Calculated properties

a-GeS2, reaction S-S + HBr → S-Br + H-S of one molecule with one S-S bond, at one 2.06 Å bond picked as typical, with the attacked S bonded to 1 S and 1 Ge, and the leaving S to 1 S and 1 Ge at an angle of 102° to the bond, with the molecule beside it, before it reacts / r2SCAN+rVV10 (remark: a learned potential made the glass) / Bader charge of the attacked S: -0.33 e / Bader charge of the leaving S: -0.32 e / Bader charge of the molecule's Br: -0.14 e / Bader charge of the transferred H: 0.16 e